Si: the Si(001) surface with 1 Cl, 1 P and 4 H added, structure e65563; PBEsol; E_rel (start = 0) -4.48 eV